Calculated properties

Task: estimate the DFT (r2SCAN) result for PdAuZn [Cm] (-1.5% biaxial strain in the (001) plane).
Answer: d$_{max}$ from Zn to its first coordination shell 3.028 Å and relative change in the (001) interplanar spacing 1.827 %

Task: estimate the DFT-PBEsol result for RbReCl$_6$ [R$\bar{3}$] (biaxial ε$_∥$ = -1%, (10$\bar{1}$0) plane).
Answer: softest optical mode frequency at q = 0 (negative if unstable) 40.43 cm-1

Task: estimate the PET-MAD-S 1.6 (machine-learned potential) result for FrCs4HBr4 [I4/m] (-1.5% uniaxial strain along [100]) (remark: without LO-TO splitting).
Answer: highest Γ-point phonon frequency 413 cm-1

Task: estimate the PET-MAD-S 1.6 (machine-learned potential) result for RaAuSeF [P4/nmm] (on the lattice of RaAuSF) (remark: without LO-TO splitting).
Answer: highest Γ-point phonon frequency 249 cm-1

Q: What does DFT (r2SCAN) give for Sr2OTe [P4/nmm]?
A: The calculated lowest direct bandgap is 2.375 eV.

Q: What does DFT-PBEsol give for A15 V$_3$Si (-0.8% [111] uniaxial strain)?
A: The average DOS within approximately ±0.2 eV of the Fermi level is 1.531 states/eV per atom, the E$_{strained}$ − E$_{unstrained}$ is 0.268 meV atom⁻¹ and the σ (uniaxial, tension positive) is -1.272 GPa.

Task: estimate the rVV10 result for PN$_2$F$_5$ [P1] (at 3 GPa) (remark: without LO-TO splitting).
Answer: highest Γ-point phonon frequency 2325 cm-1

Task: estimate the hybrid DFT (HSE06) result for In$_2$AlBAs$_4$ [Amm2] (remark: without LO-TO splitting).
Answer: highest Γ-point phonon frequency 540 cm-1

Q: What does DFT-PBEsol give for Hf$_2$W$_2$CN$_2$ [Imm2]?
A: The average DOS within approximately ±0.2 eV of the Fermi level is 0.459 states/eV per atom, the modulus of rigidity (Hill average) is 145.2 GPa, the Hill Young's modulus E$_H$ is 374.6 GPa, the ν$_{VRH}$ is 0.290, the isotropic aggregate V$_P$ is 5.686 km/s and the transverse acoustic velocity v$_T$ in polycrystalline form is 3.092 km/s.

Task: estimate the DFT (r2SCAN) result for V$_4$As$_2$CN [P$\bar{3}$m1].
Answer: average DOS within approximately ±0.2 eV of the Fermi level 0.704 states/eV per atom

Task: estimate the LDA+SOC result for NaLiTa2S4 [P-3m1] (-1% biaxial strain in the (0001) plane).
Answer: softest optical mode frequency at q = 0 (negative if unstable) 47.68 cm-1

Task: estimate the DFT (r2SCAN) result for BiNbO$_4$ [Cmc2$_1$] (biaxial ε$_∥$ = +2%, (001) plane).
Answer: d$_{max}$ from Bi to its first coordination shell 2.869 Å and relative change in the (001) interplanar spacing -1.352 %

Q: What does DFT-PBEsol give for YOs [P63/mmc]?
A: The cell volume per atom is 22.9 A^3/atom.

Task: estimate the DFT (LDA) result for LaInSe$_2$ [P2$_1$/m] (remark: doubtful: it includes the strain energy of another functional's geometry).
Answer: ΔE$_f$ -1.36 eV/atom

Q: What does HSEsol give for MnCuPtAu [Pmmm] (fixed MnIrPtAu cell)?
A: The average DOS within approximately ±0.4 eV of the Fermi level is 0.205 states/eV per atom and the largest atomic spin magnetic moment is 4.454 μB.

Task: estimate the vdW-DF result for SrSnSe2 [Cm].
Answer: ΔE$_f$ -1.44 eV/atom